DFT results

Calculations on the vacancy–vacancy complex (V_Ga–V_N) in GaN (q = +1, S = 1/2, approximately C1 symmetry) with HSE06 yield a total net spin on gallium atoms of -0.01 electrons and a total net spin on nitrogen atoms of 1.01 electrons. Calculations on an O atom (bonded to 1 In, 1 Ga and 1 Zn; 3.67 Å from the defect) at interstitial H (charge +1; as a hydroxyl; nearest metals Zn at 2.4 Å, In at 2.5 Å, Zn at 2.6 Å, Ga at 3.3 Å and Ga at 3.7 Å) in low-density a-InGaZnO4 (ρ = 4.75 g/cm³) with HSE06 on r2SCAN geometries (remark: such values missed their lab check; a learned potential made the glass) yield a NQCC C_Q for ¹⁷O of 5.52 MHz. Calculations on the dissociation of adsorbed Mo(NH2)Cl into adsorbed Mo(NH2) and Cl on Mo/N-terminated β-Mo2N(001) with optB88-vdW//rev-vdW-DF2 (remark: this method puts whole depositions too far uphill; the program warned about an electronic state) yield a reaction energy for separately adsorbed reactants and products of 0.73 eV. Calculations on bond cleavage in the gas-phase Rh(PF3) anion yielding neutral Rh and the PF3 anion with ωB97M-V//ωB97X-D3(BJ) (remark: not checked against measurements; unsure, as CCSD(T) disagrees; a ground state's spin is unsure; an atom's spin-orbit lowering may be too small) yield a ΔE of dissociation at 0 K of 3.75 eV. Calculations on ring opening of adsorbed cyclo[C(CC)CCC(CH3)(O)CHCH] to CH3C(O)CHCHC(CC)CC* on Ru(10-11) with RPBE//rev-vdW-DF2 yield an activation barrier relative to the adsorbed reactant of 0.92 eV. With transition-state theory on ωB97M-V//PBE0-D3(BJ) with Lindemann falloff, we obtain for the gas-phase reaction Al(CH3)Br2 → AlBr + CH3Br (remark: this method missed its lab check on main-group rates; the program warned about an electronic state) a log10 of the rate coefficient in s⁻¹ at 300 °C with N2 as bath gas at 100 Pa of -24.0. Calculations on a capacitor at V = 0 (film: wurtzite AlN (0001), both electrodes: NbN (111) with Nb termination) (single-domain slab with 8 cation planes, rock-salt-structured NbN strained to match it, abrupt contacts, planes indexed in the direction of the polarization) with r2SCAN+rVV10 (remark: not checked against measurements; an electrode reconstructed) yield a LDOS at E_F (cation plane 7) of 0.0043 per eV per cation and a LDOS at E_F (cation plane 8) of 0.0097 per eV per cation. With harmonic transition-state theory on RPBE//rev-vdW-DF2, we obtain for the reaction Cu(hfac)2* → Cu(hfac)* + hfac* on Al-terminated θ-CuAl2(001) precovered with 1.1 hfac per nm² (1.83 nm² cell, hfac: hexafluoroacetylacetonate) (remark: the layer rearranges into a higher form than its reference, and a lower one may exist; only an estimate, as no saddle converged; may be too fast, as any rise to the separated fragments isn't counted) a decadic logarithm of the reactive sticking coefficient at 300 °C in the absence of blocking by the layer of 0.0. Calculations on a Ge dangling bond (backed by three O) with added H near the interface of nitrided GeO2 on Ge(001) (at a depth of 5.1 Å in amorphous GeO2 from interface 1) with r2SCAN (remark: one site in one model; the defect moves or rebonds away from this site; a lower structure may be missing; not checked against measurements) yield a binding energy (positive if bound) relative to interstitial H 5.1 Å into the amorphous GeO2 (Fermi level at the VBM of Ge) of 1.26 eV and a binding energy (positive if bound) relative to interstitial H 5.1 Å into the amorphous GeO2 (Fermi level at mid-gap of Ge) of 1.45 eV. With RPBE//rev-vdW-DF2, we obtain for the surface reaction Si3H8* + Cl* → SiH3SiH2SiH2* + HCl* on the Si-terminated NiSi2(111) surface (remark: not checked against measurements) a reaction energy for separately adsorbed reactants and products of 0.59 eV. With RPBE, we obtain for interstitial N at the coincidence interface of Si-terminated CoSi2(111) with N-terminated WC-type TaN(0001) (one solute atom per 0.86 nm², matched at 7:12 surface cells, rotated by 10.9°, TaN strained by -2.2% and -2.2%) (remark: the same calculation in r2SCAN missed its lab check; an idealized interface, with no sites tried inside the TaN; a lower structure may exist; the clean interface may be only metastable; the conductor would break within itself first; the fracture surfaces are metastable) a Rice-Wang change in work of separation per solute atom, solute on the TaN fracture surface (negative if embrittling) of 0.67 eV. Calculations on Sc-substituted wurtzite GaN (25% of all cation sites) with substitution limited to every second c-plane cation layer (σ = 0, Ga36Sc12N48 cell, uniform +P → layered hexagonal → −P switching) with PBEsol (remark: not checked against measurements) yield an energy barrier for polarization reversal of 265.3 meV per formula unit and an energy difference between the reversed and initial states at fixed dopant positions of 0.1 meV per formula unit. With ωB97M-V/SMD//B3LYP-D4, we obtain for the aqueous cleavage of the Hf-O bond of Hf(OH)3-OSi(OH)3 (a cluster model of a silicate of Hf) by water (hydrolysis in pure water, 3 additional explicit water molecules) (remark: this method missed its lab check; includes the metal's uptake of water; the metal may hold too few waters; forms with a further bridge, which can be much lower, were left out) a Gibbs free energy of the reactant complex relative to the separated reactants at 25 °C of -45.5 kJ mol⁻¹, a Gibbs free energy of activation for Hf–O bond cleavage at 25 °C relative to the separated reactants of 9.0 kJ mol⁻¹ and a product-complex free energy at 25 °C, referenced to the free reactants of -26.9 kJ mol⁻¹. Calculations on the surface reaction HCl* + O* → OH* + Cl* on the Si-terminated tetragonal WSi2(112) surface with rev-vdW-DF2 (remark: not checked against measurements; the surface itself rearranges) yield a reaction energy for separately adsorbed reactants and products of -1.72 eV. With r2SCAN, we obtain for MoSi2 in I4/mmm (C11b structure, in tension along [111], other stresses relaxed) (remark: past the first instability in r2SCAN) a transverse strain ε_⊥ orthogonal to [1-10] and the load under an applied tensile strain of 18.8% of -2.1 % and a transverse strain ε_⊥ orthogonal to [1-10] and the load under an applied tensile strain of 20% of -2.4 %. Calculations on the breakup of free IrBr(CO)⁺ into the CO⁺ fragment ion and its neutral partner IrBr with ωB97M-V//ωB97X-D3(BJ) (remark: not checked against measurements) yield a ΔE of dissociation at 0 K of 7.50 eV. With transition-state theory on r2SCAN+rVV10, we obtain for the reaction O-H* + RuO4 → O-RuO3(OH)* at a full inhibitor layer of (dimethylamino)trimethylsilane (bound by SiMe3(NMe2) + H* → SiC3H9* + C2H7N; 2.8 per nm²), less one molecule per cell, on amorphous SiO2 with 4.1×10¹⁴ OH/cm² (10 Pa gas pressure, 1.45 nm² cell) (remark: not checked against measurements; one patch of a glass that a learned potential made; the slab has a lower form; with estimated vibrations) a log10 of the prefactor of the reaction from the adsorbed state in s⁻¹ at 250 °C of 11.2 and a log10(k/s⁻¹) from the adsorbed state at 250 °C of -1.5. With r2SCAN+rVV10, we obtain for CO adsorbed on TiN(111), with a full layer of NH in the places of the next N (coverage 1.08 per nm², intact) (remark: an idealized termination; a bond of the surface opens) an E_def,surf of 2.83 eV, a distortion energy of the adsorbate, E_dist,ads of 0.11 eV, an E_int between the deformed adsorbate and surface of -3.51 eV, an E_c^nl contribution to E_ads of -0.15 eV, a zero-point vibrational energy difference upon adsorption of 0.12 eV and a maximum adsorbate vibrational wavenumber (harmonic approximation) of 2276 cm-1. Calculations on a metal-ferroelectric-metal stack of (001)-oriented P4mm PbTiO3 and Pt(001) electrodes at zero bias (21 cation planes thick, ending in PbO, fcc Pt strained to fit the film, abrupt single-domain model, at the interface that the polarization points away from) with r2SCAN+rVV10 (remark: not checked against measurements) yield an interplanar distance from the film's interfacial cation layer to the nearest electrode plane of 2.61 angstrom, an electrode rumpling (first atomic layer) of 0.30 angstrom, an areal Bader charge density of the nearer half of the electrode of 0.87 e/nm², an average Bader charge per O atom in the film's outermost O layer of -1.06 e and a maximum O–cation rumpling at the film's termination (positive for O outward) of 0.47 angstrom. With r2SCAN+rVV10, we obtain for Ta(NtBu)(NEt2)3 adsorbed on fluorinated monoclinic ZrO2(-111), with 18.0 F per nm² (non-dissociative adsorption, θ = 0.56 nm⁻²) (remark: not checked against measurements; the surface is metastable, as it has a lower form; a bond of the surface opens) an adsorption energy, defined as E(adsorbate/surface) − E(surface) − E(free adsorbate) of -1.68 eV. Calculations on the reaction [C2H3O2]* + Hf(OtBu)4 → OtBu* + [C2H3O2]Hf(OtBu)3* (Hf(OtBu)4 = tetrakis(tert-butoxo)hafnium) at a full inhibitor layer of acetic acid (bound by AcOH + OH* → C2H3O2* + H2O; 6.7 per nm²), less one molecule per cell, on amorphous HfO2 with 6.7×10¹⁴ OH/cm² (10 Pa gas pressure, 1.19 nm² cell) with transition-state theory on ωB97M-V//r2SCAN+rVV10 (remark: not checked against measurements; crowded by its periodic images; from a constrained structure, not a true saddle; one patch of a glass that a learned potential made; other bonds change too; with estimated vibrations) yield a log10(k/s⁻¹) from the adsorbed state at 250 °C of -3.0. Calculations on the iron interstitial (Fe_i) in Si with r2SCAN (remark: a lower state may be missing) yield a number of unpaired electrons in the +1 charge state of 3, a number of unpaired electrons in the 0 charge state of 2, a Fe site-projected magnetic moment inside the PAW augmentation sphere, defect charge +1 of 2.50 Bohr magnetons and a Fe site-projected magnetic moment inside the PAW augmentation sphere, defect charge 0 of 2.00 Bohr magnetons. With r2SCAN, we obtain for wurtzite GaN with La on 4.17% of the cation sites (stress-free, one quasi-random Ga46La2N48 cell, single domain) (remark: the same calculation in r2SCAN+rVV10 missed its lab check) a piezoelectric coefficient d33 of 3.0 pm/V, a piezoelectric coefficient d31 of -1.6 pm/V, a piezoelectric coefficient d15 of -3.9 pm/V and an effective thin-film piezoelectric constant d33,f, clamped in plane, along c of 2.15 pm/V. Calculations on the gas-phase dissociative ionization e⁻ + InCl(NH2)2 → InCl(NH2)⁺ + NH2 + 2 e⁻ with B2GP-PLYP-D3(BJ)//ωB97X-D3(BJ) (remark: not checked against measurements) yield a thermochemical threshold at 0 K of 10.38 eV. Calculations on a capacitor at V = 0 (film: wurtzite Ga0.67Sc0.33N (0001), both electrodes: TiN (111) with N termination) (single-domain film of 8 cation layers, zigzag-chain ordering of the minority cation, abrupt interfaces, rocksalt TiN coherently strained to the film) with r2SCAN+rVV10 (remark: not checked against measurements) yield a P_z(mid-film structure) − P_z(layered hexagonal) at zero field of 112.0 μC/cm2, a D (mid-film) of 110.2 μC/cm2, a perpendicular strain ε_⊥ at the centre of the film, measured from bulk with the same in-plane lattice of -0.1 % and a mean out-of-plane polar cation–anion off-centring in the bulk material of 0.58 angstrom. Calculations on a Ga atom (neighbours O at 1.81, 1.86, 1.88 and 1.96 Å; nearest metal Ga at 3.17 Å; 2.65 Å from the defect) at interstitial H (charge +1; as a hydroxyl; nearest metals Ga at 2.3 Å, Ga at 2.6 Å, Ga at 2.7 Å, Ga at 2.8 Å and Ga at 2.9 Å) in am-Ga2O3 with LAK on r2SCAN geometries (remark: such values missed their lab check; a learned potential made the glass; includes a lasting rearrangement of the glass) yield a ⁷¹Ga quadrupole coupling constant (C_Q) of 24.3 MHz and an EFG asymmetry parameter η of 0.83. Calculations on PO* dissociation to O* and P* on the Co/Si-terminated CoSi(100) surface with rev-vdW-DF2 (remark: this method missed its lab check) yield an activation barrier relative to the adsorbed reactant of 0.23 eV. Calculations on the CH3C(CH)N* fragmentation step giving CH3CN* + CH* on an Ni(111) slab with r2SCAN+rVV10//rev-vdW-DF2 (remark: the same calculation in rev-vdW-DF2 missed its lab check) yield an activation barrier relative to the adsorbed reactant of 1.14 eV. Calculations on *IrHF5 + *H → *IrF5 + *H2 on Ir(111) with r2SCAN+rVV10//rev-vdW-DF2 (remark: this method puts whole depositions too far uphill) yield a reaction energy for separately adsorbed reactants and products of 0.40 eV. Calculations on an In atom (bonded to 6 O; 3.16 Å from the defect) at an O vacancy holding one H (charge -1; as H on metal; the missing O was bonded to 1 In and 3 Zn; nearest metals Zn at 1.5 Å, Zn at 2.0 Å, Zn at 2.1 Å, In at 2.1 Å and In at 3.5 Å) in amorphous ternary oxide containing indium and zinc in a mole ratio of 1 to 3 with HSE06 on r2SCAN geometries (remark: such values missed their lab check, which had only other elements; a learned potential made the glass; it may ionize in a larger cell; metals trap two of the electrons, and in HSE06 such forms are almost never as stable as charge +1) yield a nuclear quadrupole interaction constant C_Q(¹¹⁵In) of -359 MHz. Calculations on a substitutional chlorine impurity at the arsenic site (Cl_As) in AlAs with DD-RSH-CAM yield a highest thermodynamically stable charge state of 2 e and a minimum stable charge state of 0.00 e. Calculations on SiFCH3* → SiCH3* + F* on Ru/Si-terminated RuSi(110) with the CsCl structure with harmonic transition-state theory on r2SCAN+rVV10//rev-vdW-DF2 (remark: the same calculation in rev-vdW-DF2 missed its lab check on barriers; no saddle, and the path may rise further) yield a log10 of the forward rate constant in s⁻¹ at 200 °C of 5.1, a log10 of the forward rate constant in s⁻¹ at 300 °C of 6.5, a log10 of the forward rate constant in s⁻¹ at 400 °C of 7.4 and a base-10 logarithm of the per-site reverse rate constant in s⁻¹ at 300 °C and unit coverages of 12.2.